Computed values

| Formula | Space group | System | Method | Remark | Result |
|---|---|---|---|---|---|
| m-HfO2 | - | W interstitial defect (W_{i}), total spin moment of 0 μB in the +2 charge state and 1 μB in the +1 charge state | HISS | such values missed their lab check | vertical photoluminescence energy for electron capture at charge +2 0.51 eV; vertical excitation energy from the defect level to the CBM, initial charge state +1 3.34 eV |
| ordered Hf0.5Zr0.5O2 | Pc, #7 | pair made of a Si-for-Hf substitution and a missing O atom (Si_{Hf}–v_{O}), 2Hf+1Zr-coordinated O site (mean 2.11 Å), net spin polarization 1 μB in the +1 charge state and 0 μB in the 0 charge state, +1 state taken in its metastable configuration | DD-r2SCAN | it has rearranged away from the named sites; one charge is never the lowest (negative U); the host also self-traps holes; such values missed their lab check | classical (Franck-Condon) emission energy for radiative hole capture at charge 0 1.75 eV; vertical valence-band-to-defect transition energy, initial charge +1 4.73 eV |
| AlN | - | Sb-for-N substitution (Sb_{N}), total magnetization (μB): 0 for q = +4, 1 for q = +3, metastable minimum for q = +3 | HISS | one charge is never the lowest (negative U); the spin is unsure; a lower electronic state was found; an unsure charge correction; such values missed their lab check | vertical photoluminescence energy for electron capture at charge +4 4.07 eV; vertical valence-band-to-defect transition energy, initial charge +4 2.55 eV |
| α-quartz SiO2 | - | pair made of a P-for-Si substitution and a missing Si atom (P_{Si}–v_{Si}), total magnetization (μB): 1 for q = 0, 0 for q = -1, metastable minimum for q = 0 | DFT-HSE06 | such energies were too low in their lab check | vertical photoluminescence energy for electron capture at charge 0 3.89 eV; vertical excitation energy from the defect level to the CBM, initial charge state -1 6.82 eV; classical (Franck-Condon) emission energy for radiative hole capture at charge -1 1.00 eV; vertical valence-band-to-defect transition energy, initial charge 0 3.93 eV |
| rutile TiO2 | P42/mnm, #136 | Mo-for-Ti substitution (Mo_{Ti}), total magnetization (μB): 2 for q = 0, 3 for q = -1, metastable minimum for q = 0 | DFT-HSE06 | depends on the cell's size; the host also self-traps holes; such energies were too low in their lab check | classical (Franck-Condon) emission energy for radiative hole capture at charge -1 2.02 eV |
| GaAs | - | pair made of an O-for-As substitution and a H interstitial defect (O_{As}–H_{i}), total magnetization (μB): 1 for q = +1, 0 for q = 0, metastable minimum for q = 0 | HISS | one charge is never the lowest (negative U); it has rearranged away from the named sites; such values missed their lab check | vertical photoluminescence energy for electron capture at charge +1 0.35 eV; vertical valence-band-to-defect transition energy, initial charge +1 1.37 eV |
| Si | - | pair made of a substitutional N dopant and a substitutional Pt dopant (N_{Si}–Pt_{Si}), total spin moment of 0 μB in the +1 charge state and 1 μB in the 0 charge state | DFT-r2SCAN | one charge is never the lowest (negative U); such energies were too low in their lab check | vertical photoluminescence energy for electron capture at charge +1 0.35 eV; vertical excitation energy from the defect level to the CBM, initial charge state 0 0.53 eV; classical (Franck-Condon) emission energy for radiative hole capture at charge 0 0.25 eV; vertical valence-band-to-defect transition energy, initial charge +1 0.42 eV |
| 4H-SiC | - | pair made of a P-for-Si substitution and a missing C atom (P_{Si}–v_{C}), at the h site of Si and the k site of C, spin moment 1 μB in charge state 0 and 0 μB in charge state -1 | DFT-HSE06 | such energies were too low in their lab check | vertical photoluminescence energy for electron capture at charge 0 0.19 eV; vertical excitation energy from the defect level to the CBM, initial charge state -1 1.27 eV; classical (Franck-Condon) emission energy for radiative hole capture at charge -1 1.87 eV; vertical valence-band-to-defect transition energy, initial charge 0 2.95 eV |
| GaN | - | pair made of a Li-for-Ga substitution and a Mg-for-Ga substitution (Li_{Ga}–Mg_{Ga}), total spin moment of 1 μB in the -2 charge state and 0 μB in the -3 charge state | DFT-HSE06 | the pair isn't bound at some charges; such energies were too low in their lab check | vertical photoluminescence energy for electron capture at charge -2 0.46 eV; vertical excitation energy from the defect level to the CBM, initial charge state -3 1.92 eV; classical (Franck-Condon) emission energy for radiative hole capture at charge -3 1.30 eV; vertical valence-band-to-defect transition energy, initial charge -2 2.75 eV |
| bixbyite In2O3 | Ia-3, #206 | Cd-for-In substitution (Cd_{In}), In sublattice position coordinated by 6 O atoms, mean separation 2.19 Å, total spin magnetization 1 μB (charge state 0), 0 μB (charge state -1) | DFT-HSE06 | such energies were too low in their lab check | vertical photoluminescence energy for electron capture at charge 0 1.09 eV; vertical excitation energy from the defect level to the CBM, initial charge state -1 2.28 eV |
| diamond (C) | - | Mg-vacancy complex (Mg_{C}–v_{C}), total spin moment of 2 μB in the -2 charge state and 1 μB in the -3 charge state | DD-r2SCAN | an unsure charge correction; such values missed their lab check | vertical photoluminescence energy for electron capture at charge -2 1.19 eV; vertical excitation energy from the defect level to the CBM, initial charge state -3 1.29 eV; classical (Franck-Condon) emission energy for radiative hole capture at charge -3 4.30 eV; vertical valence-band-to-defect transition energy, initial charge -2 4.40 eV |
| beta-Ga2O3 | - | pair made of a Ca-for-Ga substitution and a missing Ga atom (Ca_{Ga}–v_{Ga}), first Ga site 4-coordinate by O, mean 1.84 Å, second Ga site 6-coordinate by O, mean 2.00 Å, spin-only moments 2 μB (charge 0) and 1 μB (charge -1) | HISS | the same atoms are lower as another defect; such values missed their lab check | vertical photoluminescence energy for electron capture at charge 0 1.58 eV; vertical excitation energy from the defect level to the CBM, initial charge state -1 4.40 eV |
| β-Si3N4 | P63/m, #176 | pair made of an Al-for-Si substitution and antisite Si on the N sublattice (Al_{Si}–Si_{N}), N sublattice position coordinated by 3 Si atoms, mean separation 1.73 Å, total spin magnetization 1 μB (charge state +1), 0 μB (charge state 0) | HISS | one charge is never the lowest (negative U); the pair isn't bound at some charges; such values missed their lab check | vertical photoluminescence energy for electron capture at charge +1 3.29 eV; vertical excitation energy from the defect level to the CBM, initial charge state 0 5.38 eV; classical (Franck-Condon) emission energy for radiative hole capture at charge 0 1.24 eV; vertical valence-band-to-defect transition energy, initial charge +1 3.33 eV |
| hexagonal La2O3 | P-3m1 | Cu on La's site, net spin 0 μB at charge 0 and 1 μB at charge -1 | DD-r2SCAN | it has rearranged away from the named sites; such values missed their lab check | vertical photoluminescence energy for electron capture at charge 0 2.87 eV; vertical excitation energy from the defect level to the CBM, initial charge state -1 5.46 eV |
| rutile GeO2 | - | Nb-for-Ge substitution (Nb_{Ge}), total spin moment of 0 μB in the +1 charge state and 1 μB in the 0 charge state | HISS | such values missed their lab check | vertical photoluminescence energy for electron capture at charge +1 0.80 eV; vertical excitation energy from the defect level to the CBM, initial charge state 0 2.60 eV; classical (Franck-Condon) emission energy for radiative hole capture at charge 0 2.44 eV; vertical valence-band-to-defect transition energy, initial charge +1 4.24 eV |
| 2H-WSe2 | - | missing Se atom (v_{Se}), total spin moment of 0 μB in the 0 charge state and 1 μB in the -1 charge state | HISS | such values missed their lab check | vertical photoluminescence energy for electron capture at charge 0 0.34 eV; vertical excitation energy from the defect level to the CBM, initial charge state -1 0.59 eV; classical (Franck-Condon) emission energy for radiative hole capture at charge -1 0.95 eV; vertical valence-band-to-defect transition energy, initial charge 0 1.20 eV |
| α-Al2O3 | R-3c | Ge on Al's site next to a vacancy of O, net spin 1 μB at charge 0 and 0 μB at charge -1 | HISS | such values missed their lab check | vertical photoluminescence energy for electron capture at charge 0 1.29 eV; vertical excitation energy from the defect level to the CBM, initial charge state -1 4.04 eV; classical (Franck-Condon) emission energy for radiative hole capture at charge -1 5.41 eV; vertical valence-band-to-defect transition energy, initial charge 0 8.16 eV |
| zinc-blende SiGe | F-43m | interstitial H next to interstitial O, an ordered alloy, net spin 1 μB at charge 0 and 0 μB at charge -1 | HISS | one charge is never the lowest (negative U); such values missed their lab check | vertical photoluminescence energy for electron capture at charge 0 0.11 eV; vertical excitation energy from the defect level to the CBM, initial charge state -1 1.10 eV; classical (Franck-Condon) emission energy for radiative hole capture at charge -1 0.25 eV; vertical valence-band-to-defect transition energy, initial charge 0 1.24 eV |
| Ge | - | pair made of a substitutional N dopant and a substitutional Sn dopant (N_{Ge}–Sn_{Ge}), total spin moment of 1 μB in the 0 charge state and 0 μB in the -1 charge state | DFT-HSE06 | such energies were too low in their lab check | vertical photoluminescence energy for electron capture at charge 0 0.16 eV; vertical valence-band-to-defect transition energy, initial charge 0 0.63 eV |
| BN | F-43m, #216 | missing B atom (v_{B}), total spin moment of 1 μB in the -2 charge state and 0 μB in the -3 charge state | DFT-HSE06 | such energies were too low in their lab check | vertical photoluminescence energy for electron capture at charge -2 1.71 eV; vertical excitation energy from the defect level to the CBM, initial charge state -3 2.77 eV; classical (Franck-Condon) emission energy for radiative hole capture at charge -3 3.01 eV; vertical valence-band-to-defect transition energy, initial charge -2 4.08 eV |
| cubic yttrium oxide | - | Mn replacing Y, Y site surrounded by 6 O atoms averaging 2.28 Å away, m_tot(q = 0) = 4 μB, m_tot(q = -1) = 5 μB | DFT-r2SCAN | the host also self-traps holes; such energies were too low in their lab check | classical (Franck-Condon) emission energy for radiative hole capture at charge -1 0.90 eV; vertical valence-band-to-defect transition energy, initial charge 0 3.97 eV |
| antiferrodistortive SrTiO3 | - | Al-for-Ti substitution (Al_{Ti}), total spin moment of 2 μB in the +1 charge state and 1 μB in the 0 charge state | DFT-HSE06 | one charge is never the lowest (negative U); depends on the cell's size; may include a distortion of the host itself; such energies were too low in their lab check | vertical photoluminescence energy for electron capture at charge +1 1.70 eV; vertical valence-band-to-defect transition energy, initial charge +1 1.65 eV |
| MgO | Fm-3m | Zn on Mg's site, net spin 1 μB at charge +1 and 0 μB at charge 0 | DD-r2SCAN | such values missed their lab check | vertical photoluminescence energy for electron capture at charge +1 6.79 eV; vertical valence-band-to-defect transition energy, initial charge +1 1.83 eV |
| AlAs | - | missing Al atom (v_{Al}), total spin moment of 1 μB in the -2 charge state and 0 μB in the -3 charge state | DFT-r2SCAN | such energies were too low in their lab check | vertical photoluminescence energy for electron capture at charge -2 0.33 eV; vertical valence-band-to-defect transition energy, initial charge -2 1.48 eV |